Simulation summary

| Formula | Symmetry | System | Method | Remark | E_f [eV] |
|---|---|---|---|---|---|
| ordered Ge0.75Si0.25 | #11 | neutral germanium-on-silicon antisite, 32-atom cell, Ge-rich growth conditions | LDA | doubtful: it includes the strain energy of another functional's geometry | 0.06 |
| Ba2LaNbO6 (barium lanthanum niobium oxide) | #87 | neutral lanthanum vacancy, 40-atom host supercell, chemical potentials taken from the elemental phases | r2SCAN | doubtful: it includes the strain energy of another functional's geometry | 12.39 |
| Ti2N2O | #1 | neutral nitrogen vacancy (site 4 of 6), 30-atom host supercell, chemical potentials taken from the elemental phases | r2SCAN | - | 1.65 |
| InMnTiS3 (indium manganese titanium sulfide) | #63 | neutral indium-on-titanium antisite, 36-atom host supercell, chemical potentials taken from the elemental phases | PET-OMat-S (machine-learned potential) | not the ground state | 3.29 |
| Ta2TiC2Si | #107 | neutral tantalum vacancy (5-fold site), 30-atom host supercell, chemical potentials taken from the elemental phases | r2SCAN | - | 7.58 |
| Hf4Nb2Al3C3 (hafnium niobium aluminum carbide) | #15 | neutral hydrogen interstitial, 24-atom host supercell, chemical potentials taken from the elemental phases | OFR2 | doubtful: it includes the strain energy of another functional's geometry | -0.55 |
| Ta2W2SSe7 | #156 | neutral tantalum vacancy (site 2 of 2), 48-atom host supercell, chemical potentials taken from the elemental phases | SevenNet-0 (machine-learned potential) | doubtful: it includes the strain energy of another functional's geometry | 2.52 |
| Sc-Pt-Au compound Sc3Pt2Au | #123 | neutral gold-on-platinum antisite, 24-atom host supercell, chemical potentials taken from the elemental phases | PET-OMat-S (machine-learned potential) | - | 0.88 |
| H4CoO2Br2 | #12 | neutral krypton interstitial, 27-atom host supercell, chemical potentials taken from the elemental phases | SCAN+rVV10 | doubtful: it includes the strain energy of another functional's geometry | 1.49 |
| Ag10In3SnSb2 | Pm | neutral Ag vacancy (site 1 of 10), 32-atom cell, from the pure elements | PBEsol | - | 0.55 |
| Pb4CdS5 (lead cadmium sulfide) | #71 | neutral interstitial lead, 30-atom host supercell, chemical potentials taken from the elemental phases | r2SCAN | - | 2.23 |
| MgPt2Ni | P4/mmm | neutral Mg vacancy, 32-atom cell, from the pure elements | r2SCAN | - | 2.93 |
| AuAlS2 (gold aluminum sulfide) | #166 | neutral gold vacancy, 64-atom host supercell, chemical potentials taken from the elemental phases | PET-OMAD-S (machine-learned potential) | - | 0.46 |
| MnSnS4 (manganese tin sulfide) | - | neutral manganese vacancy in a sheet, 36-atom host supercell, chemical potentials taken from the elemental phases | r2SCAN | - | 6.48 |
| Tl3BO3 | #176 | neutral oxygen vacancy, 28-atom host supercell, chemical potentials taken from the elemental phases | r2SCAN | - | 4.99 |
| In3GaAl4N8 (indium gallium aluminum nitride) | #8 | neutral aluminum vacancy (site 3 of 4), 32-atom host supercell, chemical potentials taken from the elemental phases | r2SCAN+D4 | - | 9.13 |